Simulation summary

When EtI adsorbed on bare Co(0001) (undissociated, 1.19 molecules/nm²) is calculated with vdW-DF2 (remark: at best metastable, as a reacted form is lower in r2SCAN+rVV10), the minimum I-Co distance between adsorbate I and surface Co is 2.81 Å.
We ran rev-vdW-DF2 on surface-bound CH3I on silicon-terminated CoSi2(111) and found that its nearest surface Co distance from adsorbate I is 2.67 Å, its nearest surface Si distance from adsorbate I is 3.10 Å, its adsorbate C–H bond length is 1.09 Å and its adsorbate C–I bond length is 2.20 Å.